Simulation summary

compound; space group; functional; remark; energy of formation [eV per atom]
Nb5GaSn2; C2/c; BEEF-vdW; doubtful: it includes the strain energy of another functional's geometry; -0.22